Simulation summary

Sr3In2P4 in Pnnm, (001) surface, 6.4 Å film by PBEsol -> surface energy 0.9 J m-2